{"compound": "K2Se3", "space_group": "Cmc21, orthorhombic", "method": "r2SCAN+rVV10", "net magnetic moment μ [μB/atom]": 0.00}
{"compound": "EuGa2Te4", "space_group": "Cccm", "method": "r2SCAN+rVV10", "remark": "the magnetic order is undecided", "net magnetic moment μ [μB/atom]": 0.00}